Calculated properties

We ran r2SCAN+rVV10 on CaLa2InO (P4/mmm, #123) and found that its ρλ product along the least favorable axis is 34.6 ×10⁻¹⁶ Ω m².
We ran r2SCAN meta-GGA on Mg2Rh2P (P4/mbm, #127) and found that its ρλ product along the least favorable axis is 16.7 ×10⁻¹⁶ Ω m².